Formula, Symmetry, Functional, Remark, Hole conductivity effective mass (directional harmonic mean) [m₀]
cubic Ir2ZnTe4, "Fd-3m, #227", DFT-r2SCAN, doubtful: two programs disagree under PBEsol, 2.034
rhombohedral YRb2CsI6, "R3, #146", r2SCAN+D3(BJ), doubtful, 5.291
trigonal ordered K0.5Li0.5BeAs, "P-3m1, #164", DFT-r2SCAN, -, 0.354
orthorhombic ScSO, "Cmce, #64", DFT-r2SCAN, -, 0.472
cubic NbLiF6, "Fm-3m, #225", SCAN+rVV10, doubtful, 3.500
orthorhombic Sn2Ir3Ti3Li3Si, "Imm2, #44", r2SCAN+D3(BJ)-ATM, doubtful, 0.807
ZnCd3S2Te2, Fmm2, DFT-r2SCAN, -, 0.267
tetragonal Al5NP4, "I-4, #82", DFT-r2SCAN, -, 0.852